{"formula": "a bilayer of WSiGeN4 (N-Ge-N-W-N-Si-N from the bottom) on MoSi2N4 in AbBcBbA BcCaCcB stacking", "case": "sites lettered from the bottom, anions in capitals, strained to a common lattice", "xc": "optB86b-vdW", "remark": "not checked against measurements", "interlayer spacing d (between the facing atomic planes) [angstrom]": 2.911, "potential step (top vacuum minus bottom vacuum) [mV]": 677.8, "interlayer shear mode frequency in the rigid-layer approximation [1/cm]": 17.1, "interlayer breathing mode of rigid layers [1/cm]": 29.5}